crystal  system  method  remark  a$_{iso}$ for ⁶⁹Ga [MHz]  gallium-69 principal hyperfine value of least magnitude [MHz]  principal ⁶⁹Ga hyperfine coupling constant of intermediate magnitude [MHz]  ⁶⁹Ga hyperfine principal value (largest in magnitude) [MHz]
amorphous Ga2O3  Ga atom (neighbours O at 1.85 and 1.88 Å; H at 1.71 Å; nearest metal Ga at 3.01 Å; 1.71 Å from the defect) with the most spin in its sphere at an O vacancy holding one H (charge 0; as H on metal; the missing O was bonded to 3 Ga; nearest metals Ga at 1.9 Å, Ga at 2.2 Å, Ga at 2.3 Å, Ga at 3.0 Å and Ga at 3.5 Å)  LAK on r²SCAN geometries  not checked against measurements; a learned potential made the glass; the isotropic part lacks core polarization; this form is never the stable one in HSE06  4495  4413  4413  4660
non-crystalline Ga-Zn oxide of metal composition Ga:Zn = 5:1  Ga atom (neighbours O at 1.78, 1.85, 1.86 and 1.88 Å; nearest metal Ga at 3.05 Å; 2.3 Å from the defect) at an O vacancy with two H 3.8 and 4.0 Å away (charge +1; as unbonded H and H on metal; the missing O was bonded to 3 Ga; the metals nearest to the vacant site are Ga at 1.7 Å, Ga at 2.1 Å, Ga at 2.5 Å, Ga at 3.0 Å and Ga at 3.4 Å)  LAK on r²SCAN geometries  a learned potential made the glass; the isotropic part lacks core polarization; this form is never the stable one in HSE06  -115  -110  -116  -118
amorphous In-Ga-Zn oxide (In:Ga:Zn = 1:4:1)  Ga atom (neighbours O at 1.91, 1.96 and 1.96 Å; H at 1.67 Å; nearest metal Ga at 2.64 Å; 1.67 Å from the defect) at an O vacancy with one H 2.2 Å away (charge 0; as H on metal; the missing O was bonded to 3 Ga; the metals nearest to the vacant site are Ga at 1.6 Å, Ga at 1.7 Å, Ga at 2.4 Å, Ga at 3.7 Å and Ga at 3.7 Å)  HSE06 on r²SCAN geometries  not checked against measurements; a learned potential made the glass; this method's Ga and In couplings were 30 to 70% too small in two measured radicals; the isotropic part lacks core polarization; this form is never the stable one in HSE06  -172  -55.0  -229  -231
low-density amorphous structure of InGaZnO$_4$ at 4.75 grams per cubic centimetre  Ga atom (neighbours O at 1.84, 1.85, 1.89 and 2.02 Å; nearest metal Zn at 2.78 Å; 2.25 Å from the defect) at an O vacancy with one H 4.1 Å away (charge 0; as H on metal; the missing O was bonded to 1 In and 2 Ga; the metals nearest to the vacant site are In at 1.7 Å, Ga at 2.3 Å, Zn at 2.3 Å, Zn at 3.8 Å and Ga at 3.8 Å)  HSE06 on r²SCAN geometries  not checked against measurements; a learned potential made the glass; this method's Ga and In couplings were 30 to 70% too small in two measured radicals; the isotropic part lacks core polarization; this form is never the stable one in HSE06  36.9  20.4  22.4  67.7
non-crystalline Ga-Zn oxide of metal composition Ga:Zn = 1:1  Ga atom (neighbours O at 1.84, 1.89 and 1.89 Å; H at 1.60 Å; nearest metal Zn at 2.84 Å; 1.6 Å from the defect) at an O vacancy holding one H (charge 0; as H on metal; the missing O was bonded to 2 Ga and 2 Zn; nearest metals Ga at 1.7 Å, Ga at 1.9 Å, Zn at 2.2 Å, Zn at 2.4 Å and Zn at 3.5 Å)  DFT (r2SCAN)  not checked against measurements; a learned potential made the glass; this method's Ga and In couplings were 30 to 70% too small in two measured radicals; the isotropic part lacks core polarization; this form is never the stable one in HSE06  294  279  281  321
non-crystalline In-Ga oxide of metal composition In:Ga = 1:1  Ga atom (neighbours O at 1.84, 1.90 and 1.91 Å; nearest metal In at 3.06 Å; 2.83 Å from the defect) with the most spin in its sphere at an O vacancy holding one H (charge 0; as H on metal; the missing O was bonded to 1 In and 2 Ga; nearest metals Ga at 1.8 Å, In at 2.1 Å, Ga at 2.8 Å, In at 3.5 Å and Ga at 3.7 Å)  DFT (r2SCAN)  not checked against measurements; a learned potential made the glass; it may ionize in a larger cell; this method's Ga and In couplings were 30 to 70% too small in two measured radicals; the isotropic part lacks core polarization; this form is never the stable one in HSE06  3490  3412  3414  3645